Simulation summary

PBEsol gives a substitutional Br impurity at the O site in ilmenite CdSnO₃ (space group R-3) (on 1 of 24 sublattice sites) a ΔE_sub of 3.15 eV.
PBEsol gives a substitutional Au impurity at the Hg site in CdHgOSe (space group Pca2₁) (on 1 of 8 sublattice sites) a ΔE_sub of 1.17 eV.
SevenNet-l3i5 (machine-learned potential) predicts that Ag substituting for Ni in VNi (space group P4/nmm) (1 in 16) has a ΔE_sub of 1.34 eV.
PET-OMat-S (machine-learned potential) gives a substitutional P impurity at the As site (4-fold site) in Ca₂Cu₄GeAs₃ (space group C222) (on 1 of 9 sublattice sites) a ΔE_sub of -0.03 eV.
HSE06 gives a substitutional Nb impurity at the Si site in Ta₂Si (space group I4/mcm) (on 1 of 8 sublattice sites) a ΔE_sub of 4.20 eV.
HSE06 predicts that a substitutional Bi impurity at the Sb site in CuSbS (space group Pnma) (on 1 of 8 sublattice sites) (remark: doubtful: it includes the strain energy of another functional's geometry) has a ΔE_sub of 0.19 eV.
PBEsol gives a substitutional C impurity at the N site in Ca₂Fe₂Ge₂N (space group C2/m) (on 1 of 4 sublattice sites) a ΔE_sub of 1.51 eV.
HSE06 predicts that Al substituting for Ge (5-fold site) in Ni2ZrGe2 (space group P4/nmm) (1 in 16) (remark: doubtful: it relaxed to a cell whose proportions differ from the given one's by over 8%) has a ΔE_sub of 0.27 eV.
rMS-RPBEl gives a substitutional Al impurity at the Ga site in beta-GaS (on 1 of 16 sublattice sites) (remark: doubtful: it includes the strain energy of another functional's geometry) a ΔE_sub of -0.63 eV.
MACE-MPA-0+D3(BJ) (machine-learned potential) gives a substitutional S impurity at the O site in orthorhombic antiperovskite Ba₃SiO (on 1 of 8 sublattice sites) a ΔE_sub of 2.13 eV.
PET-OMat-S (machine-learned potential) gives Zr substituting for La (18-fold site) in LaCo4B (space group P6/mmm) (1 in 6) a ΔE_sub of -0.93 eV.
r2SCAN predicts that a substitutional Pd impurity at the Pt site in Ca₃Pt₂In₃ (space group P31m) (on 1 of 6 sublattice sites) has a ΔE_sub of 0.45 eV.
BEEF-vdW gives a substitutional C impurity at the B site in Zr₂B (space group R-3m) (on 1 of 8 sublattice sites) a ΔE_sub of 1.46 eV.
r2SCAN gives a substitutional Nb impurity at the Ti site in Ti₂WAl (space group Fm-3m) (on 1 of 16 sublattice sites) a ΔE_sub of 0.17 eV.
HSE06 gives a substitutional Br impurity at the S site in Zn₅SSe₃Te (space group R3m) (on 1 of 4 sublattice sites) (remark: doubtful: it includes the strain energy of another functional's geometry) a ΔE_sub of 1.70 eV.
HSE06 predicts that a substitutional Cl impurity at the Te site (site 3 of 3) in Hg₅SSeTe₃ (space group Cm) (on 1 of 9 sublattice sites) (remark: doubtful: it includes the strain energy of another functional's geometry) has a ΔE_sub of -0.46 eV.